When the first transition state (TS1) along the pathway by which HF breaks the Si–Ge bond of SiF3-Ge(SiH3)3 (a cluster representing SiGe) in water (3 further explicit waters, etchant at 1 mol/L, associative path; at this point: Si-F forms and H transfer) is calculated with B3LYP-D4/C-PCM, the Si-Ge distance (bond to the leaving group) is 2.369 Å, the magnitude of the imaginary frequency is 132 cm-1, the Si-F distance (forming bond) is 2.416 Å and the angle between the forming bond and the bond to the leaving group is 80 degrees. We ran B3LYP-D4/C-PCM on the second transition state for hydrolysis of the Si–Ge bond in the SiGe cluster model Si(GeH3)(SiH3)(OH)-GeH3 in water (3 further explicit waters, in pure water, direct path with no adduct; at this point: 2 H transfers) and found that its Si-Ge distance (bond to the leaving group) is 4.121 Å and its magnitude of the imaginary frequency is 1264 cm-1. We ran B3LYP-D4/C-PCM on the first transition state (TS1) along the pathway by which HF breaks the Si–Ge bond of Si(OH)3-Ge(SiH3)3 (a cluster representing SiGe) in water (3 further explicit waters, etchant at 1 mol/L, associative path; at this point: Si-F forms) and found that its Si-Ge distance (bond to the leaving group) is 2.382 Å, its magnitude of the imaginary frequency is 165 cm-1, its Si-F distance (forming bond) is 2.209 Å and its angle between the forming bond and the bond to the leaving group is 81 degrees. We ran B3LYP-D4/C-PCM on TS1 for aqueous H2O2 oxidation of the Si-Ge bond in the SiGe cluster SiH2(GeH3)-GeH3 (2 further explicit waters, etchant at 1 mol/L, multistep oxidation; at this point: Si-O forms and 2 H transfers) and found that its Si-Ge distance (bond to the leaving group) is 2.542 Å, its magnitude of the imaginary frequency is 186 cm-1, its Si-O distance (forming bond) is 1.905 Å and its angle between the forming bond and the bond to the leaving group is 177 degrees.